Simulation summary

compound & system & theory & remark & result \\
\hline
S-substituted cubic BN (F-43m) ([S] = 2.7×10²¹ cm⁻³, 3.12% of N sites) & periodic array of neutral dopants, at the undoped r2SCAN lattice, no spin-orbit coupling & DFT (r2SCAN) & not checked against measurements & Fermi level relative to the conduction band minimum of the undoped host at the same electron concentration with a jellium background 0.743 eV \\
amorphous 2:1:2 indium-gallium-zinc oxide & Zn atom (neighbours O at 1.87, 1.95, 1.98 and 1.99 Å; nearest metal Zn at 2.59 Å; 2.16 Å from the defect) at an O vacancy with one H 3.8 Å away (charge 0; as H on metal; the missing O was bonded to 2 In and 1 Zn; the metals nearest to the vacant site are Zn at 1.6 Å, Ga at 1.8 Å, Zn at 2.2 Å, Zn at 3.1 Å and In at 3.1 Å) & HSE06 on r²SCAN geometries & not checked against measurements; a learned potential made the glass; the isotropic part lacks core polarization; this form is never the stable one in HSE06 & isotropic value of the ⁶⁷Zn hyperfine A tensor -9.9 MHz; ⁶⁷Zn hyperfine coupling A_xx (smallest-magnitude principal value) -9.5 MHz; ⁶⁷Zn hyperfine principal value (intermediate in magnitude) -9.7 MHz; principal ⁶⁷Zn hyperfine coupling constant of largest magnitude -10.4 MHz \\